Relaxed structures from a DFT study of a neutral Pb atom on Si's site in clean Si(001)-2×1, with its top two layers of Ge

They can include metastable forms and reference structures, such as a clean host or a free molecule. Learned potentials proposed many of the starting structures, and made any amorphous part.

A slab (Ge32H32PbSi191), relaxed in r2SCAN+rVV10 with the first 64 atoms held:
256
Lattice="15.3748 0 0 0 15.3748 0 0 0 32.5" pbc="T T F"
H 1.133 1.922 6
H 2.711 1.922 6
H 4.977 1.922 6
H 6.554 1.922 6
H 8.82 1.922 6
H 10.398 1.922 6
H 12.664 1.922 6
H 14.242 1.922 6
H 1.133 5.766 6
H 2.711 5.766 6
H 4.977 5.766 6
H 6.554 5.766 6
H 8.82 5.766 6
H 10.398 5.766 6
H 12.664 5.766 6
H 14.242 5.766 6
H 1.133 9.609 6
H 2.711 9.609 6
H 4.977 9.609 6
H 6.554 9.609 6
H 8.82 9.609 6
H 10.398 9.609 6
H 12.664 9.609 6
H 14.242 9.609 6
H 1.133 13.453 6
H 2.711 13.453 6
H 4.977 13.453 6
H 6.554 13.453 6
H 8.82 13.453 6
H 10.398 13.453 6
H 12.664 13.453 6
H 14.242 13.453 6
Si 0 1.922 6.968
Si 3.844 1.922 6.968
Si 7.687 1.922 6.968
Si 11.531 1.922 6.968
Si 0 5.766 6.968
Si 3.844 5.766 6.968
Si 7.687 5.766 6.968
Si 11.531 5.766 6.968
Si 0 9.609 6.968
Si 3.844 9.609 6.968
Si 7.687 9.609 6.968
Si 11.531 9.609 6.968
Si 0 13.453 6.968
Si 3.844 13.453 6.968
Si 7.687 13.453 6.968
Si 11.531 13.453 6.968
Si 0 0 8.327
Si 3.844 0 8.327
Si 7.687 0 8.327
Si 11.531 0 8.327
Si 0 3.844 8.327
Si 3.844 3.844 8.327
Si 7.687 3.844 8.327
Si 11.531 3.844 8.327
Si 0 7.687 8.327
Si 3.844 7.687 8.327
Si 7.687 7.687 8.327
Si 11.531 7.687 8.327
Si 0 11.531 8.327
Si 3.844 11.531 8.327
Si 7.687 11.531 8.327
Si 11.531 11.531 8.327
Si 1.922 0.001 9.681
Si 5.765 0 9.687
Si 9.609 0 9.682
Si 13.453 0 9.687
Si 1.922 3.845 9.681
Si 5.766 3.844 9.687
Si 9.609 3.844 9.682
Si 13.453 3.844 9.687
Si 1.922 7.686 9.681
Si 5.765 7.687 9.687
Si 9.609 7.687 9.682
Si 13.453 7.687 9.687
Si 1.922 11.53 9.681
Si 5.765 11.531 9.687
Si 9.609 11.531 9.682
Si 13.453 11.531 9.687
Si 1.922 1.924 11.037
Si 5.765 1.922 11.048
Si 9.609 1.922 11.038
Si 13.454 1.922 11.048
Si 1.922 5.766 11.038
Si 5.765 5.765 11.048
Si 9.609 5.766 11.039
Si 13.453 5.766 11.048
Si 1.922 9.607 11.037
Si 5.765 9.609 11.048
Si 9.609 9.609 11.038
Si 13.453 9.609 11.048
Si 1.922 13.453 11.033
Si 5.764 13.453 11.048
Si 9.609 13.453 11.037
Si 13.454 13.453 11.048
Si 0.007 1.923 12.401
Si 3.837 1.925 12.401
Si 7.693 1.922 12.401
Si 11.526 1.922 12.401
Si 0.006 5.766 12.402
Si 3.837 5.765 12.402
Si 7.693 5.766 12.402
Si 11.526 5.766 12.402
Si 0.007 9.606 12.401
Si 3.837 9.608 12.401
Si 7.692 9.609 12.401
Si 11.526 9.609 12.401
Si 0.01 13.451 12.399
Si 3.834 13.454 12.399
Si 7.693 13.453 12.401
Si 11.525 13.452 12.401
Si 0.018 -0.001 13.757
Si 3.834 0.003 13.757
Si 7.699 0 13.76
Si 11.526 0 13.759
Si 0.008 3.844 13.762
Si 3.832 3.845 13.763
Si 7.693 3.844 13.761
Si 11.521 3.844 13.762
Si 0.012 7.686 13.763
Si 3.836 7.687 13.762
Si 7.697 7.687 13.762
Si 11.526 7.687 13.761
Si 0.01 11.528 13.757
Si 3.825 11.532 13.757
Si 7.692 11.531 13.759
Si 11.52 11.531 13.76
Si 1.927 0.004 15.143
Si 5.764 0.003 15.095
Si 9.614 0.001 15.136
Si 1.919 3.844 15.142
Si 5.763 3.845 15.104
Si 9.606 3.842 15.138
Si 13.452 3.843 15.103
Si 1.925 7.687 15.142
Si 5.767 7.689 15.103
Si 9.612 7.689 15.138
Si 13.456 7.686 15.104
Si 1.916 11.527 15.143
Si 5.755 11.538 15.092
Si 9.605 11.53 15.136
Si 13.454 11.528 15.095
Si 13.463 15.368 15.092
Si 13.466 1.912 16.441
Si 5.752 9.619 16.441
Si 13.461 13.448 16.446
Si 5.757 13.458 16.446
Si 1.926 1.927 16.515
Si 5.765 1.92 16.451
Si 9.613 1.922 16.506
Si 1.922 5.766 16.51
Si 5.764 5.767 16.457
Si 9.609 5.766 16.502
Si 13.454 5.764 16.458
Si 1.918 9.604 16.515
Si 9.605 9.609 16.506
Si 13.453 9.611 16.451
Si 1.922 13.453 16.504
Si 9.609 13.453 16.5
Si 3.879 1.934 17.848
Si 7.66 1.917 17.836
Si 11.575 1.907 17.823
Si 15.348 1.916 17.845
Si 3.87 5.769 17.845
Si 7.664 5.77 17.839
Si 11.554 5.761 17.839
Si 15.348 5.762 17.845
Si 3.87 9.615 17.845
Si 7.643 9.624 17.823
Si 11.559 9.614 17.836
Si 15.34 9.597 17.849
Si 11.566 13.441 17.824
Si 3.867 13.456 17.839
Si 7.653 13.464 17.824
Si 15.351 13.45 17.839
Si 3.872 0.005 19.195
Si 7.66 3.844 19.191
Si 11.623 3.828 19.181
Si 15.349 3.84 19.204
Si 3.914 3.858 19.217
Si 3.869 7.691 19.204
Si 7.595 7.703 19.181
Si 11.558 7.687 19.191
Si 15.305 7.673 19.217
Si 3.893 11.538 19.207
Si 7.647 11.548 19.18
Si 11.578 11.534 19.202
Si 15.346 11.526 19.195
Si 7.641 15.372 19.202
Si 11.571 15.358 19.18
Si 15.326 15.368 19.207
Si 9.653 3.688 20.397
Si 9.565 7.843 20.397
Si 1.915 0.002 20.482
Si 1.94 3.838 20.477
Si 1.904 7.694 20.477
Si 1.929 11.53 20.482
Si 9.601 11.573 20.461
Si 9.617 15.332 20.462
Si 5.747 0.007 20.634
Si 5.787 11.544 20.637
Si 13.471 11.524 20.634
Si 13.432 15.362 20.637
Si 13.479 3.837 20.661
Si 5.806 3.862 20.666
Si 5.74 7.694 20.661
Si 13.412 7.669 20.666
Si 9.618 1.849 21.786
Si 1.927 1.922 21.821
Si 1.922 5.766 21.792
Si 1.917 9.61 21.821
Si 9.601 9.682 21.785
Si 1.922 13.454 21.811
Si 9.609 13.453 21.829
Si 5.773 1.927 22.017
Si 13.45 1.904 22.022
Pb 9.609 5.765 21.984
Si 5.769 9.627 22.022
Si 13.445 9.604 22.017
Si 13.45 13.439 22.019
Si 5.768 13.467 22.019
Si 13.46 5.749 22.072
Si 5.758 5.782 22.072
Ge 7.779 1.861 23.303
Ge 11.459 2.013 23.341
Ge 3.753 5.634 23.345
Ge 0.091 5.897 23.345
Ge 7.76 9.518 23.34
Ge 11.439 9.669 23.304
Ge 0.056 1.78 23.363
Ge 3.798 2.062 23.363
Ge 0.046 9.468 23.363
Ge 3.787 9.749 23.362
Ge 3.786 13.324 23.354
Ge 11.48 13.26 23.374
Ge 0.057 13.581 23.354
Ge 7.738 13.647 23.374
Ge 11.744 5.567 23.753
Ge 7.474 5.964 23.753
Ge 2.874 0.006 24.196
Ge 0.985 3.834 24.198
Ge 2.859 7.695 24.199
Ge 0.97 11.524 24.196
Ge 8.667 11.582 24.185
Ge 10.552 15.325 24.187
Ge 8.587 3.93 24.269
Ge 10.631 7.601 24.27
Ge 8.193 0.083 25.037
Ge 3.345 3.85 25.048
Ge 0.498 7.679 25.048
Ge 11.025 11.449 25.037
Ge 3.334 11.538 25.046
Ge 0.509 15.367 25.046
Ge 10.969 3.67 25.164
Ge 8.249 7.862 25.164

A slab (Ge32H32PbSi191), relaxed in r2SCAN+rVV10 with the first 64 atoms held:
256
Lattice="15.3748 0 0 0 15.3748 0 0 0 32.5" pbc="T T F"
H 1.133 1.922 6
H 2.711 1.922 6
H 4.977 1.922 6
H 6.554 1.922 6
H 8.82 1.922 6
H 10.398 1.922 6
H 12.664 1.922 6
H 14.242 1.922 6
H 1.133 5.766 6
H 2.711 5.766 6
H 4.977 5.766 6
H 6.554 5.766 6
H 8.82 5.766 6
H 10.398 5.766 6
H 12.664 5.766 6
H 14.242 5.766 6
H 1.133 9.609 6
H 2.711 9.609 6
H 4.977 9.609 6
H 6.554 9.609 6
H 8.82 9.609 6
H 10.398 9.609 6
H 12.664 9.609 6
H 14.242 9.609 6
H 1.133 13.453 6
H 2.711 13.453 6
H 4.977 13.453 6
H 6.554 13.453 6
H 8.82 13.453 6
H 10.398 13.453 6
H 12.664 13.453 6
H 14.242 13.453 6
Si 0 1.922 6.968
Si 3.844 1.922 6.968
Si 7.687 1.922 6.968
Si 11.531 1.922 6.968
Si 0 5.766 6.968
Si 3.844 5.766 6.968
Si 7.687 5.766 6.968
Si 11.531 5.766 6.968
Si 0 9.609 6.968
Si 3.844 9.609 6.968
Si 7.687 9.609 6.968
Si 11.531 9.609 6.968
Si 0 13.453 6.968
Si 3.844 13.453 6.968
Si 7.687 13.453 6.968
Si 11.531 13.453 6.968
Si 0 0 8.327
Si 3.844 0 8.327
Si 7.687 0 8.327
Si 11.531 0 8.327
Si 0 3.844 8.327
Si 3.844 3.844 8.327
Si 7.687 3.844 8.327
Si 11.531 3.844 8.327
Si 0 7.687 8.327
Si 3.844 7.687 8.327
Si 7.687 7.687 8.327
Si 11.531 7.687 8.327
Si 0 11.531 8.327
Si 3.844 11.531 8.327
Si 7.687 11.531 8.327
Si 11.531 11.531 8.327
Si 1.922 0 9.682
Si 5.766 0 9.686
Si 9.609 0 9.682
Si 13.453 0 9.681
Si 1.922 3.843 9.683
Si 5.765 3.843 9.687
Si 9.609 3.843 9.683
Si 13.453 3.843 9.687
Si 1.922 7.687 9.683
Si 5.766 7.687 9.687
Si 9.609 7.687 9.683
Si 13.453 7.687 9.686
Si 1.922 11.532 9.683
Si 5.765 11.531 9.687
Si 9.609 11.532 9.683
Si 13.453 11.532 9.687
Si 1.922 1.921 11.04
Si 5.765 1.921 11.047
Si 9.608 1.921 11.04
Si 13.453 1.917 11.042
Si 1.922 5.765 11.039
Si 5.766 5.765 11.048
Si 9.609 5.765 11.039
Si 13.453 5.766 11.046
Si 1.922 9.609 11.04
Si 5.765 9.609 11.047
Si 9.609 9.61 11.039
Si 13.453 9.609 11.046
Si 1.922 13.454 11.04
Si 5.765 13.454 11.047
Si 9.608 13.454 11.04
Si 13.453 13.458 11.042
Si 0.002 1.916 12.398
Si 3.84 1.92 12.403
Si 7.691 1.92 12.403
Si 11.529 1.916 12.397
Si 0.004 5.765 12.402
Si 3.839 5.766 12.403
Si 7.692 5.765 12.403
Si 11.527 5.765 12.401
Si 0.004 9.609 12.402
Si 3.839 9.61 12.403
Si 7.692 9.61 12.402
Si 11.527 9.61 12.401
Si 0.002 13.458 12.398
Si 3.84 13.455 12.403
Si 7.691 13.454 12.404
Si 11.529 13.46 12.397
Si 0.006 0 13.766
Si 3.835 0 13.767
Si 7.69 0 13.766
Si 11.519 0 13.766
Si 0.004 3.836 13.753
Si 3.84 3.843 13.761
Si 7.697 3.842 13.762
Si 11.533 3.837 13.751
Si 0.004 7.687 13.762
Si 3.833 7.688 13.762
Si 7.693 7.687 13.761
Si 11.522 7.688 13.762
Si 0.004 11.537 13.753
Si 3.839 11.533 13.761
Si 7.697 11.532 13.762
Si 11.533 11.539 13.751
Si 1.921 0 15.144
Si 5.762 0 15.114
Si 9.602 0 15.144
Si 13.449 0 15.109
Si 1.916 3.832 15.122
Si 5.768 3.844 15.109
Si 9.623 3.831 15.121
Si 13.456 3.843 15.105
Si 1.918 7.687 15.137
Si 5.763 7.688 15.105
Si 9.607 7.687 15.136
Si 13.45 7.687 15.107
Si 1.916 11.543 15.122
Si 5.768 11.53 15.109
Si 9.623 11.544 15.121
Si 13.456 11.532 15.105
Si 1.925 1.924 16.508
Si 5.764 1.925 16.467
Si 9.605 1.924 16.508
Si 13.452 1.923 16.461
Si 1.908 5.747 16.483
Si 9.625 5.746 16.481
Si 5.766 5.768 16.46
Si 13.453 5.765 16.46
Si 1.908 9.627 16.483
Si 5.766 9.606 16.461
Si 9.625 9.628 16.48
Si 13.453 9.61 16.46
Si 1.925 13.451 16.508
Si 5.765 13.45 16.466
Si 9.605 13.451 16.509
Si 13.452 13.452 16.46
Si 11.552 1.922 17.842
Si 15.353 1.928 17.841
Si 3.845 5.745 17.816
Si 7.688 5.738 17.812
Si 11.555 5.768 17.843
Si 15.352 5.763 17.842
Si 3.845 9.629 17.817
Si 7.688 9.637 17.812
Si 11.555 9.606 17.843
Si 15.352 9.612 17.842
Si 15.352 13.448 17.841
Si 11.552 13.452 17.841
Si 3.869 1.923 17.854
Si 7.659 1.929 17.854
Si 7.659 13.447 17.854
Si 3.87 13.451 17.854
Si 3.75 7.687 19.107
Si 7.826 7.687 19.083
Si 3.896 0 19.218
Si 7.657 0 19.207
Si 11.574 0 19.2
Si 15.355 0 19.189
Si 3.867 3.848 19.215
Si 7.634 3.849 19.226
Si 11.551 3.845 19.199
Si 15.324 3.846 19.208
Si 11.602 7.687 19.215
Si 15.337 7.688 19.201
Si 3.867 11.527 19.215
Si 7.635 11.527 19.226
Si 11.552 11.528 19.198
Si 15.324 11.529 19.208
Si 1.93 0.001 20.489
Si 9.617 -0.001 20.487
Si 1.907 3.846 20.495
Si 9.598 3.844 20.496
Si 1.897 7.688 20.5
Si 9.661 7.686 20.503
Si 1.907 11.531 20.494
Si 9.599 11.53 20.496
Si 13.475 0 20.615
Si 13.428 3.845 20.634
Si 13.48 7.687 20.637
Si 13.429 11.528 20.634
Si 5.786 0.001 20.66
Si 5.741 3.807 20.669
Pb 5.807 7.688 20.711
Si 5.741 11.568 20.669
Si 1.916 1.923 21.823
Si 9.606 1.919 21.825
Si 1.937 5.763 21.838
Si 9.604 5.759 21.841
Si 1.938 9.614 21.837
Si 9.604 9.615 21.84
Si 1.916 13.454 21.824
Si 9.606 13.454 21.824
Si 5.763 1.902 22.046
Si 13.449 1.913 21.997
Si 13.458 5.766 22.016
Si 13.458 9.608 22.016
Si 5.763 13.473 22.046
Si 13.449 13.461 21.998
Si 5.766 5.573 22.218
Si 5.766 9.802 22.217
Ge 11.485 1.778 23.347
Ge 11.485 13.599 23.347
Ge 3.769 1.793 23.38
Ge 0.037 2.045 23.351
Ge 7.751 2.062 23.384
Ge 0.053 5.624 23.369
Ge 11.486 5.901 23.366
Ge 11.486 9.476 23.365
Ge 0.055 9.745 23.366
Ge 0.036 13.323 23.352
Ge 7.752 13.314 23.382
Ge 3.769 13.582 23.38
Ge 7.793 5.581 23.46
Ge 3.754 5.855 23.45
Ge 3.754 9.518 23.45
Ge 7.793 9.793 23.46
Ge 8.677 0.001 24.197
Ge 10.605 3.831 24.216
Ge 0.959 7.684 24.218
Ge 8.667 7.687 24.24
Ge 10.604 11.545 24.216
Ge 0.961 15.372 24.202
Ge 2.792 3.811 24.267
Ge 2.793 11.563 24.266
Ge 11.042 0.001 25.045
Ge 11.043 7.688 25.049
Ge 3.319 0 25.059
Ge 0.418 3.819 25.06
Ge 8.275 3.796 25.12
Ge 3.316 7.687 25.095
Ge 0.419 11.55 25.059
Ge 8.273 11.58 25.12

A slab (Ge32H32PbSi191), relaxed in r2SCAN+rVV10 with the first 64 atoms held:
256
Lattice="15.3748 0 0 0 15.3748 0 0 0 32.5" pbc="T T F"
H 1.133 1.922 6
H 2.711 1.922 6
H 4.977 1.922 6
H 6.554 1.922 6
H 8.82 1.922 6
H 10.398 1.922 6
H 12.664 1.922 6
H 14.242 1.922 6
H 1.133 5.766 6
H 2.711 5.766 6
H 4.977 5.766 6
H 6.554 5.766 6
H 8.82 5.766 6
H 10.398 5.766 6
H 12.664 5.766 6
H 14.242 5.766 6
H 1.133 9.609 6
H 2.711 9.609 6
H 4.977 9.609 6
H 6.554 9.609 6
H 8.82 9.609 6
H 10.398 9.609 6
H 12.664 9.609 6
H 14.242 9.609 6
H 1.133 13.453 6
H 2.711 13.453 6
H 4.977 13.453 6
H 6.554 13.453 6
H 8.82 13.453 6
H 10.398 13.453 6
H 12.664 13.453 6
H 14.242 13.453 6
Si 0 1.922 6.968
Si 3.844 1.922 6.968
Si 7.687 1.922 6.968
Si 11.531 1.922 6.968
Si 0 5.766 6.968
Si 3.844 5.766 6.968
Si 7.687 5.766 6.968
Si 11.531 5.766 6.968
Si 0 9.609 6.968
Si 3.844 9.609 6.968
Si 7.687 9.609 6.968
Si 11.531 9.609 6.968
Si 0 13.453 6.968
Si 3.844 13.453 6.968
Si 7.687 13.453 6.968
Si 11.531 13.453 6.968
Si 0 0 8.327
Si 3.844 0 8.327
Si 7.687 0 8.327
Si 11.531 0 8.327
Si 0 3.844 8.327
Si 3.844 3.844 8.327
Si 7.687 3.844 8.327
Si 11.531 3.844 8.327
Si 0 7.687 8.327
Si 3.844 7.687 8.327
Si 7.687 7.687 8.327
Si 11.531 7.687 8.327
Si 0 11.531 8.327
Si 3.844 11.531 8.327
Si 7.687 11.531 8.327
Si 11.531 11.531 8.327
Si 1.922 0 9.682
Si 5.765 0 9.686
Si 9.609 0 9.682
Si 13.453 0 9.681
Si 1.922 3.843 9.683
Si 5.766 3.843 9.687
Si 9.609 3.843 9.683
Si 13.453 3.843 9.687
Si 1.922 7.687 9.683
Si 5.765 7.687 9.687
Si 9.609 7.687 9.683
Si 13.453 7.687 9.686
Si 1.922 11.532 9.683
Si 5.766 11.531 9.687
Si 9.609 11.532 9.683
Si 13.453 11.532 9.687
Si 1.923 1.921 11.04
Si 5.766 1.921 11.047
Si 9.609 1.921 11.04
Si 13.453 1.917 11.042
Si 1.922 5.765 11.039
Si 5.766 5.766 11.047
Si 9.609 5.765 11.039
Si 13.453 5.766 11.046
Si 1.922 9.61 11.039
Si 5.766 9.609 11.048
Si 9.609 9.61 11.039
Si 13.453 9.609 11.046
Si 1.923 13.454 11.04
Si 5.766 13.454 11.047
Si 9.609 13.454 11.04
Si 13.453 13.458 11.042
Si 0.002 1.915 12.397
Si 3.84 1.921 12.403
Si 7.691 1.92 12.403
Si 11.529 1.917 12.398
Si 0.004 5.765 12.401
Si 3.839 5.765 12.403
Si 7.692 5.765 12.402
Si 11.527 5.765 12.402
Si 0.004 9.609 12.401
Si 3.839 9.61 12.403
Si 7.692 9.609 12.403
Si 11.527 9.61 12.402
Si 0.002 13.459 12.397
Si 3.84 13.455 12.403
Si 7.691 13.454 12.403
Si 11.529 13.459 12.398
Si 0.012 -0.001 13.766
Si 3.84 0 13.766
Si 7.697 0 13.767
Si 11.525 0 13.766
Si 3.834 3.843 13.762
Si 7.692 3.842 13.761
Si 11.527 3.837 13.753
Si 15.372 3.836 13.751
Si 0.009 7.687 13.762
Si 3.838 7.688 13.761
Si 7.699 7.687 13.762
Si 11.527 7.688 13.761
Si 3.834 11.533 13.762
Si 7.692 11.532 13.761
Si 11.527 11.538 13.753
Si 15.372 11.538 13.752
Si 1.929 0 15.144
Si 5.769 0 15.114
Si 9.61 0 15.144
Si 13.456 0 15.109
Si 1.908 3.831 15.121
Si 5.763 3.844 15.109
Si 9.614 3.832 15.122
Si 13.45 3.843 15.105
Si 1.924 7.687 15.136
Si 5.768 7.688 15.104
Si 9.613 7.687 15.137
Si 13.456 7.688 15.107
Si 1.908 11.544 15.121
Si 5.763 11.531 15.109
Si 9.615 11.543 15.122
Si 13.45 11.532 15.105
Si 1.926 1.924 16.509
Si 5.767 1.924 16.466
Si 9.606 1.924 16.509
Si 13.454 1.923 16.46
Si 1.906 5.746 16.48
Si 9.623 5.747 16.483
Si 5.765 5.769 16.46
Si 13.453 5.765 16.46
Si 1.906 9.628 16.481
Si 5.766 9.606 16.46
Si 9.623 9.627 16.483
Si 13.453 9.61 16.46
Si 1.926 13.451 16.508
Si 5.766 13.451 16.466
Si 9.606 13.451 16.508
Si 13.454 13.452 16.46
Si 11.553 1.927 17.841
Si 15.354 1.922 17.842
Si 3.843 5.737 17.812
Si 7.686 5.745 17.816
Si 11.554 5.763 17.842
Si 15.351 5.769 17.843
Si 3.843 9.637 17.813
Si 7.686 9.63 17.817
Si 11.554 9.611 17.842
Si 15.351 9.606 17.843
Si 11.553 13.447 17.841
Si 15.354 13.453 17.841
Si 3.872 1.928 17.854
Si 7.661 1.923 17.854
Si 3.872 13.446 17.854
Si 7.661 13.452 17.854
Si 3.705 7.687 19.084
Si 7.781 7.687 19.108
Si 3.874 0 19.207
Si 7.634 0 19.219
Si 11.551 0 19.189
Si 15.332 0 19.201
Si 3.896 3.848 19.225
Si 7.664 3.848 19.214
Si 11.582 3.846 19.208
Si 15.354 3.846 19.198
Si 11.568 7.687 19.201
Si 15.304 7.687 19.215
Si 3.897 11.526 19.225
Si 7.664 11.527 19.215
Si 11.582 11.529 19.208
Si 15.354 11.529 19.198
Si 1.914 0.001 20.488
Si 9.6 0 20.489
Si 1.932 3.846 20.495
Si 9.624 3.846 20.494
Si 1.87 7.688 20.504
Si 9.634 7.687 20.5
Si 1.932 11.532 20.495
Si 9.624 11.53 20.494
Si 13.431 -0.001 20.616
Si 13.477 3.846 20.634
Si 13.425 7.687 20.637
Si 13.477 11.529 20.634
Si 5.744 -0.001 20.66
Si 5.79 3.807 20.669
Pb 5.723 7.687 20.712
Si 5.79 11.568 20.669
Si 1.925 1.922 21.824
Si 9.614 1.922 21.823
Si 1.927 5.76 21.841
Si 9.594 5.761 21.838
Si 1.927 9.618 21.84
Si 9.594 9.613 21.837
Si 1.927 13.456 21.824
Si 9.615 13.453 21.824
Si 5.767 1.902 22.046
Si 13.457 1.913 21.997
Si 13.448 5.766 22.017
Si 13.448 9.608 22.016
Si 5.768 13.472 22.046
Si 13.457 13.46 21.997
Si 5.765 5.573 22.218
Si 5.765 9.802 22.218
Ge 0.046 1.775 23.346
Ge 11.494 2.048 23.349
Ge 0.048 13.596 23.346
Ge 7.761 1.793 23.379
Ge 3.779 2.059 23.382
Ge 11.478 5.626 23.369
Ge 0.045 5.898 23.366
Ge 0.045 9.474 23.365
Ge 7.778 9.519 23.449
Ge 11.477 9.746 23.367
Ge 3.781 13.311 23.385
Ge 11.496 13.324 23.352
Ge 7.762 13.582 23.381
Ge 3.739 5.578 23.462
Ge 7.777 5.857 23.451
Ge 3.737 9.792 23.46
Ge 0.926 3.828 24.218
Ge 2.863 7.685 24.239
Ge 10.571 7.686 24.218
Ge 0.926 11.543 24.218
Ge 2.854 15.372 24.197
Ge 10.569 15.373 24.198
Ge 8.737 3.812 24.267
Ge 8.739 11.563 24.268
Ge 0.49 -0.001 25.044
Ge 0.488 7.686 25.047
Ge 8.211 0.001 25.058
Ge 3.258 3.792 25.122
Ge 11.112 3.82 25.06
Ge 8.215 7.689 25.094
Ge 3.257 11.576 25.122
Ge 11.114 11.55 25.06
